Simulation summary

| crystal | symmetry | case | method | remark | result | lab value |
|---|---|---|---|---|---|---|
| Hg₂GeSe₄ | I4̄ | Ga at the Hg position (site 2 of 2), sublattice concentration 1/10 | hybrid DFT (HSE06) | doubtful: the k-mesh, or the interpolation on it, may be too coarse | calculated largest gap near E_F 1.241 eV | undoped Hg2GeSe4 (low-temperature tetragonal, I-4): band gap 1.17 eV |
| Mg2Zn3Se2Te3 | Cm | In substituting for Zn (site 1 of 3), 1 in 9 | TASK | doubtful: the moment doesn't fit the electron count, so bands are partly filled on this k-mesh | calculated largest gap near E_F 1.536 eV; calculated gap between the highest occupied and lowest unoccupied levels 0.000 eV | - |
| Ruddlesden-Popper Ba2SnO4 | I4/mmm | Ag substituting for Sn, 1 in 5 | hybrid DFT (HSE06) | - | calculated largest gap near E_F 2.350 eV; calculated gap between the highest occupied and lowest unoccupied levels 1.299 eV; net μ_spin per cell 1 μ_B; maximum local spin moment 0.352 μ_B | - |
| Eu₂H₃Cl | P3̄m1 | Se at the Cl position, sublattice concentration 1/4 | DFT (r2SCAN) | - | calculated largest gap near E_F 0.275 eV; calculated gap between the highest occupied and lowest unoccupied levels 0.000 eV | - |